Computed values

PdCuBr6 in C2/m, sheet, 1 layer
functional: r²SCAN+rVV10
magnetic moment: 0.1 μB per atom

rhombohedral AlIn8As9 in R3m, distant dopant pair
functional: MS-B86bl
remark: doubtful: it includes the strain energy of another functional's geometry
interaction energy of the pair (negative for attraction): -0.068 eV

orthorhombic Ca4H2F2Br3Cl in Fmm2
functional: rVV10
formation energy: -2.4 eV per atom

FeNiZn2 in P4/mmm, (110) surface, 7.4 Å film
functional: r²SCAN+rVV10
surface energy: 2.1 J/m²